| compound | space group | theory | result |
|---|---|---|---|
| YCoNi | P-6m2 | r2SCAN | states at the Fermi level per eV per atom of its element (Y 4d) 0.18; states at the Fermi level per eV per atom of its element (Co 3d) 0.24; states at the Fermi level per eV per atom of its element (Ni 3d) 0.16 |
| AlGa4Pd3Sr2 | P-4m2 | r2SCAN | states at the Fermi level per eV per atom of its element (Sr 4d) 0.54; states at the Fermi level per eV per atom of its element (Pd 4d) 0.27; states at the Fermi level per eV per atom of its element (Ga 4s) 0.057; states at the Fermi level per eV per atom of its element (Ga 4p) 0.63; states at the Fermi level per eV per atom of its element (Al 3p) 0.33 |